Calculated properties

HSE06 ΔSCF on r2SCAN geometries predicts that an In atom (with a share of the trapped electrons; neighbours O at 2.09, 2.23, 2.31 and 2.59 Å; nearest metal Zn at 2.50 Å; 4.33 Å from the defect) at interstitial H (charge -1; as a hydroxyl; nearest metals Ga at 2.5 Å, Zn at 2.6 Å, Ga at 2.6 Å, In at 2.8 Å and Ga at 3.0 Å) in amorphous InGaZnO4 (cooled at 270 K/ps) (remark: not checked against measurements; a learned potential made the glass; metals trap two of the electrons, and in HSE06 such forms are almost never as stable as charge +1; includes a lasting rearrangement of the glass; without the cell's charged background, about 0.2 eV higher per unit of positive charge) has a core-level In 3d binding-energy shift (relative to its element's mean in the defect-free film) of -0.47 eV.